DFT results

formula & space group & case & method & Debye temperature from elastic constants [K] \\
\hline
NbNi$_{3}$Al$_{4}$ & Pm, #6 & - & PBEsol & 428.0 \\
SrPdO$_{3}$ & P6$_{3}$22, #182 & - & PBEsol & 377.3 \\
CdBe$_{5}$S$_{5}$Se & P3m1, #156 & - & PBEsol & 490.7 \\
InScO$_{3}$ & R32, #155 & - & PBEsol & 509.3 \\
Cd$_{4}$Zn$_{2}$S$_{3}$Se$_{3}$ & P3m1, #156 & - & PBEsol & 220.3 \\
CaYTeSe & R3m, #160 & - & PBEsol & 287.6 \\
In3Al2P4N & Imm2 & - & PET-OMAD-S (machine-learned potential) & 353.2 \\
Al$_{5}$Ge$_{3}$ & P1, #1 & - & PBEsol & 303.6 \\
magnesium germanium nitride & R$\bar{3}$m, #166 & - & PBEsol & 821.6 \\
Cd2InAl3O8 & R-3m & - & PBEsol & 504.1 \\
Li$_{2}$Mg$_{2}$AsP & P$\bar{4}$m2, #115 & 1/1 SL & PBEsol & 497.1 \\
CsLi$_{2}$Cl$_{2}$I & P2$_{1}$/m, #11 & - & PBEsol & 111.0 \\